Simulation summary

Within HSE06 (partly with r2SCAN force constants) + T-matrix, iodine on the arsenic site in As1 Ga1 (q = +2) (remark: not checked against measurements; the defect's scattering is probably a little low; a charged defect's resonance can depend on the cell's size) is found to have a first (lowest) phonon-scattering resonance frequency, from phase shifts, whether sharp or broad of 3.5 THz.